First-principles data

r2SCAN+SOC predicts that YAgTeSe (Cmm2) has a ΔHf of -1.26 eV/atom.